First-principles data

compound, symmetry, case, theory, remark, result
MgCdZn2Te4, Fmm2, -, DFT-PBEsol, -, atomic volume 31 Å³ per atom
HfTi2O(100) slab, Cmmm, 6.9 Å film, DFT-PBEsol, -, surface energy γ 2.1 J m⁻²
NbMo4(100) slab, I4/m, 3.5 Å film, HISS, -, "near-Fermi-level density of states (DOS, window half-width ≈ 0.2 eV) 0.735 states/eV per atom"
Sr3Pd7In2, R-3m, "Na(Sr) defect (20-fold site), 1 in 12", r2SCAN+SOC, -, "near-Fermi-level density of states (DOS, window half-width ≈ 0.4 eV) 0.406 states/eV per atom"
alpha-titanium trichloride, R-3, "freestanding sheet, 2 layers", r2SCAN+D3(BJ), -, VBM depth below vacuum 5.6 eV
In3AlP2Sb2, Amm2, -, PET-OMat-S+D3(BJ) (machine-learned potential), -, bulk modulus B 54 GPa
NbW5Mo2, C2/m, "neutral H interstitial, 24-atom cell", DFT-PBEsol, -, "near-Fermi-level density of states (DOS, window half-width ≈ 0.4 eV) 0.478 states/eV per atom"
BaInGaO4, Imma, -, MS-B86bl, doubtful: the cell and its end members may not have kept one structure, mixing energy relative to BaIn2O4 and BaGa2O4 in the Fd-3m structure 2.775 meV atom⁻¹
LiLa2NbO6, P21/c, -, DFT-PBEsol, -, atomic volume 13 Å³ per atom
MoV3Se8, Pm, "neutral Vac(V) defect (site 1 of 3), 24-atom cell", HSEsol, -, net spin magnetic moment per cell 2.659 μB; maximum local spin moment 1.315 μB
NiCr2TiO6, R3, "Bi(Ti) defect, 1 in 4", DFT-r2SCAN, -, a-axis length 5.062 Å; lattice parameter c 13.61 Å; mean distance between the dopant and its 6 nearest neighbours 2.243 Å; relative change in mean atomic volume 2.562 %
rock-salt tin telluride, Fm-3m, "vanadium substitutional on Sn, 1 in 16", DFT-r2SCAN, -, net spin magnetic moment per cell 3 μB; maximum local spin moment 2.855 μB